Simulation summary

La2Pt8P (space group Cm), neutral Pt-on-La antisite, 33-atom cell, from the pure elements by r2SCAN meta-GGA → ΔE_f 5.77 eV
CrWNb2C2 (space group No. 99), neutral vacant Cr site, calculated in a cell of 24 atoms by HISS+SOC → density of electronic states g(E) within roughly 0.4 eV on either side of the Fermi level 0.316 states/eV per atom
IrMo5V6 (space group No. 71), neutral vacant vanadium site (8-fold site), calculated in a cell of 24 atoms by r2SCAN meta-GGA → mean outward displacement of first-shell atoms from the defect site -0.036 angstrom, maximum displacement of a host atom from its unrelaxed position 0.053 angstrom
MgLa2NbO6 (space group R-3), (11-20) surface, 5.7 Å film by GGA-PBEsol → surface energy 1.02 J m⁻²
Au4Cu (space group I4/m) by GGA-PBEsol → volume per atom 16.0 Å³ per atom
Cu3MgSr2As4 (space group No. 115), substitutional Ge impurity at the As site (site 2 of 3), site fraction 1/16 by r2SCAN meta-GGA → unit-cell parameter a 4.332 angstrom, lattice constant c 10.46 angstrom, mean distance between the dopant and its 4 nearest neighbours 2.500 angstrom, atomic volume change ΔΩ/Ω_0 -0.116 %
SnZnPSb (space group No. 9), (010) facet, 4.2 Å slab by GGA-PBEsol → E_vac − E_CBM 4.31 eV
Sc2Pd4ZnIn (space group R-3m), (10-10) surface, 6.5 Å film by r2SCAN+rVV10 → density of electronic states g(E) within roughly 0.2 eV on either side of the Fermi level 0.507 states/eV per atom
Ta3C2 (space group No. 167) by GGA-PBEsol → volume per atom 12.6 Å³ per atom
In4PAs3 (space group No. 31), (100) facet, 8.5 Å slab by PBEsol+D3 → computed bandgap 0.92 eV
CrY3BeS7 (space group No. 173), substitutional Sb impurity at the S site (site 2 of 3), site fraction 1/14 by DFT-LDA (remark: not the ground state) → net magnetic moment of the simulation cell (spin only) 5.05 μB, highest spin magnetic moment among all atomic sites 2.547 μB
CuAuCa2 (space group No. 123), substitutional Zn impurity at the Cu site, site fraction 1/8 by r2SCAN meta-GGA → density of electronic states g(E) within roughly 0.4 eV on either side of the Fermi level 0.624 states/eV per atom